[r2SCAN+rVV10] orthorhombic antipolar ZrO₂ (space group No. 61, Pbca) containing calcium on 3.12% and tantalum on 6.25% of its cation sites, stress-free, Zr₂₉Ta₂CaO₆₄ SQS supercell, one configuration (remark: not checked against measurements): relative energy with respect to the ferroelectric Pca2_1 phase = -14.3 meV per formula unit
[DFT-LDA] P42/nmc Si:ZrO₂ (12.5% Si on the cation sublattice, dopants filling adjacent (100) cation planes in sequence, indexed in the polar-phase cell), Zr₂₈Si₄O₆₄ supercell, cell shape and volume relaxed to zero stress (remark: the same calculation in r2SCAN+rVV10 missed its lab check; the tetragonal cell is distorted, and is tetragonal only on average): relative energy with respect to the ferroelectric Pca2_1 phase = -41.4 meV per formula unit
[DFT-LDA] tetragonal (P42/nmc) ZrO2 with Gd on 6.25% of the cation sites, Ti on 3.12% of the cation sites and compensating vacancies on 1.56% of the O sites, stress-free, one quasi-random Zr29Gd2TiO63 cell (remark: the same calculation in r2SCAN+rVV10 missed its lab check): relative energy with respect to the ferroelectric Pca2_1 phase = -33.0 meV per formula unit
[DFT-LDA] non-polar orthorhombic (Pbcn) HfO2 with Zr on 50% of the cation sites, with the dopants filling adjacent cation planes in turn, normal to the polar phase's c axis, Hf₁₆Zr₁₆O₆₄ supercell, cell shape and volume relaxed to zero stress (remark: not checked against measurements): relative energy with respect to the ferroelectric Pca2_1 phase = 143.3 meV per formula unit
[HSE06 on r2SCAN+rVV10 geometries] antipolar orthorhombic (Pbca) ZrO2 with Ge on 6.25% of the cation sites and uncompensated vacancies on 3.12% of the O sites, stress-free, one quasi-random Zr30Ge2O62 cell (remark: not checked against measurements): relative energy with respect to the ferroelectric Pca2_1 phase = 1.7 meV per formula unit
[DFT-LDA] antipolar orthorhombic (Pbca) Hf0.5Zr0.5O2 with Al on 3.12% of the cation sites and F on 1.56% of the anion sites, stress-free, one quasi-random Zr16Hf15AlO63F cell (remark: not checked against measurements): relative energy with respect to the ferroelectric Pca2_1 phase = -7.4 meV per formula unit
[r2SCAN+rVV10] samarium-doped Hf₀.₅Zr₀.₅O₂, antipolar orthorhombic phase (Pbca), 18.8% of cation sites doped, 4.69% of oxygen sites vacant as compensation, stress-free, Hf₁₃Zr₁₃Sm₆O₆₁ SQS supercell, one configuration (remark: not checked against measurements; the polar phase is strongly distorted; a more distorted form of the stress-free polar phase is lower; the antipolar phase is strongly distorted): relative energy with respect to the ferroelectric Pca2_1 phase = -21.7 meV per formula unit
[HSE06 on r2SCAN+rVV10 geometries] V-doped monoclinic ZrO₂ (P21/c) with 12.5% of cation sites doped and charge-compensating cation vacancies on 3.12% of cation sites, stress-free, Zr₂₇V₄O₆₄ SQS supercell, one configuration (remark: not checked against measurements): relative energy with respect to the ferroelectric Pca2_1 phase = -65.7 meV per formula unit